Simulation summary

BaTh2(CN2)2N2 (R-3m); HSE06; calculated energy gap: 2.98 eV
MgAl2Te3Se (Aem2), (211) surface; r2SCAN+rVV10; surface energy γ: 0.53 J m⁻²
Ba4Sr3O2(O2)5 (I4/mmm); HSE06; calculated energy gap: 3.70 eV
PtSnGe (F-43m), interstitial H; r2SCAN; Eb of one added H atom: -0.91 eV; ΔV_rel(H_i): 7.6 Å3; net cell magnetic moment change ΔM for one added H atom: 0.00 Bohr magnetons
Ca2Cu2Sn3 (Cmcm); r2SCAN+rVV10; calculated energy gap: 0.00 eV
NiGa2 (Pmm2), Vac_Ni^0 center, Ni-rich; r2SCAN; formation energy: 0.50 eV
K12Ti12PoS29 (P1); r2SCANh; volume per atom: 24.6 Å³ per atom
ordered Hf0.75Ti0.25O2 (I-42m); HSE06; calculated direct band gap: 5.33 eV
LaCo2B2 (I4/mmm); r2SCAN+rVV10; calculated density: 7.08 g/cm³; decomposition energy (negative if stable): -50 meV/atom; E_coh: 5.80 eV/atom; D(EF): 0.40 per eV per atom
Ba5Sc2Nb14O23F2 (I4/mmm); PBEsol; rigidity modulus: 93 GPa; Young's modulus: 235 GPa
silver hexafluoroaluminate (C2/m); r2SCAN; rigidity modulus: 15 GPa; Young's modulus: 43 GPa
HfV2O6 (C2/m); HSE06 (remark: the magnetic order is undecided); net magnetization: 0.00 μB/atom